First-principles data

Bi2Cr3O12 [C2/c] | r²SCAN+rVV10 | theoretical density: 5.71 g/cc | energy above the convex hull of competing phases: 35 meV/atom | cohesive energy: 4.64 eV per atom
V4Tc [I4/m] | r2SCAN meta-GGA | theoretical density: 7.51 g/cc | energy above the convex hull of competing phases: -2 meV/atom | cohesive energy: 5.24 eV per atom | density of states at the Fermi energy: 1.06 per eV per atom
In3Al3SiS8 [C2] | r²SCAN+rVV10 | theoretical density: 3.32 g/cc | energy above the convex hull of competing phases: 15 meV/atom | cohesive energy: 4.18 eV per atom
NaYCo6F16 [I422] | r²SCAN+U | theoretical density: 4.69 g/cc | energy above the convex hull of competing phases: 69 meV/atom
Cs2Ga2O(BO3)2 [C222_1] | r2SCAN meta-GGA | theoretical density: 3.57 g/cc | energy above the convex hull of competing phases: 37 meV/atom | cohesive energy: 5.32 eV per atom
CuScTi2S6 [P312] | r2SCAN meta-GGA | theoretical density: 3.51 g/cc | energy above the convex hull of competing phases: 50 meV/atom | cohesive energy: 4.97 eV per atom
Ba2PdSi3 [Pmm2] | r²SCAN+rVV10 | theoretical density: 5.06 g/cc | energy above the convex hull of competing phases: 18 meV/atom | cohesive energy: 4.53 eV per atom | density of states at the Fermi energy: 0.44 per eV per atom
Zr2Mn3Ge [P6_3/mmc] | r2SCAN meta-GGA | theoretical density: 6.92 g/cc | energy above the convex hull of competing phases: 63 meV/atom | cohesive energy: 4.54 eV per atom | density of states at the Fermi energy: 0.55 per eV per atom
SrNi2In2 [C2/m] | r2SCAN meta-GGA | theoretical density: 6.76 g/cc | cohesive energy: 3.46 eV per atom | density of states at the Fermi energy: 0.634 per eV per atom
MgZn2Be2Te5 [I-4m2] | SCAN | theoretical density: 5.03 g/cc
Ca3Mg2Ru2Si2 [I4/mmm] | r²SCAN+rVV10 | theoretical density: 3.34 g/cc | energy above the convex hull of competing phases: 41 meV/atom | cohesive energy: 4.17 eV per atom | density of states at the Fermi energy: 0.53 per eV per atom
Hf3SbN3 [C2/m] | r2SCAN meta-GGA | theoretical density: 10.00 g/cc | energy above the convex hull of competing phases: 89 meV/atom | cohesive energy: 6.70 eV per atom | density of states at the Fermi energy: 0.18 per eV per atom
iron rhodium (FeRh) [P4/nmm] | r2SCAN meta-GGA | theoretical density: 9.93 g/cc | energy above the convex hull of competing phases: 130 meV/atom | cohesive energy: 5.16 eV per atom | density of states at the Fermi energy: 0.55 per eV per atom
LuTi30C31 [R-3] | r2SCAN meta-GGA | theoretical density: 5.18 g/cc | energy above the convex hull of competing phases: 19 meV/atom | cohesive energy: 7.09 eV per atom | density of states at the Fermi energy: 0.13 per eV per atom
GaAlB2O5 [P1], no spin | r2SCAN meta-GGA | theoretical density: 3.15 g/cc | cohesive energy: 6.06 eV per atom
Dy2Ti2O7 [Fd-3m] | r2SCAN meta-GGA | theoretical density: 6.90 g/cc [experiment: density 6870 kg/m³]